Simulation summary

We ran LDA on a ruthenium substitutional on cobalt in TaCoAl$_{5}$ in P4/mmm (1 in every 4 substituted) (remark: doubtful: it includes the strain energy of another functional's geometry) and found that its energy of substitution is -0.02 eV.
When a nickel substitutional on copper (8-fold site) in Ag$_{5}$Cu$_{4}$ in I4/mmm (12.5% Ni doping) is calculated with r2SCAN, the lattice constant a is 2.854 Å, the lattice constant c is 32.33 Å, the average distance from the impurity site to the 8 nearest atoms is 2.445 Å and the per-atom volume change ΔV/V$_{0}$ is -0.539 %.
When TaSi in Pnma is calculated with HSE12s+SOC, the calculated E$_{gap}$ is 0.00 eV.
We ran r2SCAN+SOC on CaZrIr$_{2}$ in P4/mmm and found that its electronic DOS in a window of about ±0.4 eV centered on the Fermi energy is 0.348 states/eV per atom.
When a neutral tantalum antisite on the tungsten site in Ta$_{2}$WTiC$_{4}$ in Cmmm (pure-element reservoirs, 32-atom supercell) is calculated with optPBE-vdW (remark: doubtful: it includes the strain energy of another functional's geometry), the formation energy E$_{f}$ is -1.48 eV.
When MnGe$_{2}$ in I4/mcm is calculated with HSE06, the calculated E$_{gap}$ is 0.00 eV.
We ran PET-MAD-S 1.6 (machine-learned potential) on Pt3Cu2 in R-3m (remark: without LO-TO splitting) and found that its highest optical phonon frequency at Γ is 244 cm-1.
When the (101) facet of SrSc$_{4}$Zn$_{5}$ in P4/mmm (film 10.0 angstroms in thickness) is calculated with r2SCAN, the electronic DOS in a window of about ±0.2 eV centered on the Fermi energy is 0.934 states/eV per atom.
We ran PBEsol+DMFT on a neutral calcium antisite on the palladium site (5-fold site) in Ca$_{2}$PtPd$_{3}$Ga$_{4}$ in P-4m2 (cell size N$_{atoms}$ = 30) and found that its largest screened d-shell local moment in the paramagnetic phase is 0.025 μB and its max. instantaneous d moment is 0.714 μB.
We ran r2SCAN+SOC on TaNb2W3 in P4/mmm and found that its formation energy per atom is -0.05 eV per atom.
We ran PBEsol on a germanium substitutional on aluminum (site 2 of 2) in ordered Sc$_{0.4}$Ga$_{0.2}$Al$_{0.4}$N in R3m (1 in every 8 substituted) and found that its energy of substitution is 3.66 eV.
When ilmenite-type MgTiO$_{3}$ is calculated with PBEsol+DMFT, the largest screened d-shell local moment in the paramagnetic phase is 0.019 μB and the max. instantaneous d moment is 1.168 μB.
We ran HSE06 on Cs$_{2}$PbGeBr$_{6}$ in I4/mmm and found that its calculated widest DOS gap near the Fermi level E$_{F}$ is 1.704 eV and its calculated energy of the lowest unoccupied state relative to the highest occupied state is 1.704 eV.
When the (11-20) facet of MgSc$_{2}$Au$_{4}$In in R-3m (film 9.4 angstroms in thickness) is calculated with AM05, the electronic DOS in a window of about ±0.2 eV centered on the Fermi energy is 0.639 states/eV per atom.
When a 2D slab of TaMoSe$_{4}$ is calculated with r2SCAN, the electronic DOS in a window of about ±0.4 eV centered on the Fermi energy is 0.483 states/eV per atom.
When RuPdP in F-43m is calculated with WC, the electronic DOS in a window of about ±0.4 eV centered on the Fermi energy is 0.456 states/eV per atom.
We ran LDA on Mo$_{4}$Cr in I4/m and found that its electronic DOS in a window of about ±0.2 eV centered on the Fermi energy is 0.708 states/eV per atom.
When the (110) facet of WPd$_{2}$Ag in P4/mmm (film 3.9 angstroms in thickness) is calculated with HSE06 (remark: doubtful: it includes the strain energy of another functional's geometry), the surface formation energy is 1.79 J m⁻².
We ran BEEF-vdW on the (110) surface of CrIrAl2 in Fm-3m (6.4 Å film) and found that its calculated E$_{gap}$ is 0.00 eV.
When the (100) facet of HfGeS in P4/nmm (film 9.0 angstroms in thickness) is calculated with SCAN+rVV10, the work function is 4.60 eV.
When ordered Hf$_{1.5}$Zr$_{1.5}$PAs in Cm is calculated with r2SCAN, the electronic DOS in a window of about ±0.4 eV centered on the Fermi energy is 0.509 states/eV per atom and the enthalpy of mixing ΔH$_{mix}$ from the Cmcm end members Hf$_{3}$PAs and Zr$_{3}$PAs is -0.073 meV per atom.
We ran HISS on the (110) facet of CaZnAs in C2/m (film 11.6 angstroms in thickness) and found that its conduction band minimum below the vacuum level is 2.79 eV.
When a cadmium substitutional on mercury in Hg$_{2}$Mo$_{2}$O$_{7}$ in P2/c (1 in every 8 substituted) is calculated with r2SCAN, the calculated widest DOS gap near the Fermi level E$_{F}$ is 2.078 eV and the calculated energy of the lowest unoccupied state relative to the highest occupied state is 2.078 eV.
We ran LDA on a 2D slab of ZrVTe$_{4}$ in P2/m (layer count 1) and found that its highest spin moment of any atom is 1.301 μB.